{"formula": "adsorbate-free Ru(10-10) against non-crystalline Si3N4 with 4.3 NH2 and 4.3 NH per square nanometre", "case": "initial uptake of MoF6 with no inhibitor, precursor at 10 Pa", "xc": "transition-state theory on r²SCAN+rVV10 (no better than guessing on published processes)", "remark": "this method missed its lab check on sticking probabilities; first steps on ideal surfaces, not a film's selectivity; one patch of a glass that a learned potential made; the slab has a lower form; this approach missed its lab check on selectivity; uptake on Ru(10-10) may be too high", "log10 uptake rate on Ru(10-10) minus log10 uptake rate on Si3N4 at 250 °C": 0.2, "log10 uptake rate on Ru(10-10) minus log10 uptake rate on Si3N4 at 400 °C": 1.0, "log10 uptake rate on Ru(10-10) minus log10 uptake rate on Si3N4 at 550 °C": 1.7}